First-principles data

* trigonal silver gallium oxide (P3m1, #156), (11-20) slab, slab thickness = 8.0 Å: MACE-MPA-0 (machine-learned potential) (remark: doubtful: the cells may differ in a second way, such as a distortion that only some of them made, so their differences needn't come from the stated change) surface energy per unit area -0.2 J m-2
* AgReO4 (I41/a), (001) surface, 5.8 Å film: DFT-PBE surface energy per unit area 0.1 J m-2
* orthorhombic GeNi2Si (Pmc21, #26), (010) slab, slab thickness = 11.5 Å: DFT (r2SCAN) (remark: doubtful: it includes the strain energy of another functional's geometry) surface energy per unit area 2.2 J m-2
* HfNbAlC (P-3m1), (11-20) surface, 6.4 Å film: DFT-PBE surface energy per unit area 2.4 J m-2
* cubic cobalt (Fm-3m, #225), (111) slab, slab thickness = 4.0 Å: CHGNet 0.3.0 (machine-learned potential) surface energy per unit area 1.4 J m-2 [expt.: Co (Fm-3m): mean surface energy 1.95 J/m² (solid at melting point)]
* rutile (titania), (110) slab, slab thickness = 6.5 Å: DFT (LDA) surface energy per unit area 0.7 J m-2 [expt.: TiO2 (rutile, P42/mnm): mean surface energy 2.2 J/m² (anhydrous surface)]
* orthorhombic Ag2BaS4Ti (I222, #23), (010) slab, slab thickness = 3.5 Å: r²SCAN+SOC (remark: doubtful: it includes the strain energy of another functional's geometry) surface energy per unit area 0.3 J m-2
* fluorite-type barium chloride, (111) slab, slab thickness = 12.5 Å: DFT (LDA) surface energy per unit area 0.3 J m-2
* monoclinic Ni3Sn4 (C2/m, #12), (110) slab, slab thickness = 11.6 Å: DFT (LDA) (remark: doubtful: it includes the strain energy of another functional's geometry) surface energy per unit area 1.4 J m-2
* cubic CdNa2Pb (F-43m, #216), (110) slab, slab thickness = 8.0 Å: WC surface energy per unit area 0.5 J m-2
* B2 CoFe (Pm-3m, #221), (110) slab, slab thickness = 16.1 Å: PET-OMat-S (machine-learned potential) surface energy per unit area 2.3 J m-2
* FeSe (P63/mmc), (11-20) surface, 3.7 Å film: DFT-PBEsol surface energy per unit area 0.4 J m-2